First-principles data

We ran r2SCAN+D3(BJ) on a (110) slab of orthorhombic calcium platinum phosphide CaPtP (space group Pmc2<sub>1</sub>) (slab thickness = 7.7 Å) and found that its conduction band minimum below the vacuum level is 3.28 eV. We ran hybrid DFT (HSE06) on a (010) slab of monoclinic titanium vanadium oxide TiVO<sub>4</sub> (space group P2<sub>1</sub>/m) (slab thickness = 11.0 Å) and found that its E<sub>surf</sub> is 0.46 J m-2. We ran DFT (r2SCAN) on a (001) slab of tetragonal intermetallic TiPd<sub>8</sub> (space group I4/mmm) (slab thickness = 7.7 Å) and found that its density of states within about 0.2 eV of the Fermi energy is 0.893 states/eV per atom. When a (100) slab of tetragonal intermetallic Ag<sub>3</sub>Sn (space group I4/mmm) (slab thickness = 8.4 Å) is calculated with DFT (r2SCAN), the average nearest-neighbor distance is 2.897 angstrom, the vertical distance between the film's topmost and bottommost nuclei is 6.731 angstrom and the shortest interatomic distance is 2.874 angstrom. We ran DFT (PBEsol) on BeZnSnGeP4 (space group I-4) and found that its E<sub>f</sub> is -0.21 eV per atom. We ran r2SCAN+SOC on neutral antisite titanium on the palladium sublattice in rhombohedral titanium palladium nitride Ti<sub>2</sub>PdN (space group R-3m) (vs. pure elements, 28 atoms/cell) (remark: doubtful: it includes the strain energy of another functional's geometry) and found that its defect formation energy is 0.69 eV. We ran DFT (PBEsol) on a (11-20) slab of hexagonal intermetallic BaNi<sub>3</sub> (space group P6<sub>3</sub>/mmc) (slab thickness = 10.2 Å) and found that its density of states within about 0.2 eV of the Fermi energy is 1.300 states/eV per atom. We ran hybrid DFT (HSE06) on a neutral Te vacancy in Pd5Te (space group Cmmm) (36-atom cell) and found that its density of states within about 0.4 eV of the Fermi energy is 0.580 states/eV per atom.